bare β-Mo2N(001), HfCl4 adsorbed, 1.44 nm² cell / r2SCAN+rVV10 (remark: r2SCAN+rVV10's magnetism here may be an artefact; the slab has a lower form) / shortest distance from the molecule's Cl to the surface's Mo 2.54 Å / elongation of the molecule's most stretched Hf-Cl bond on adsorption 8 % / net Bader charge of the adsorbed molecule -0.79 e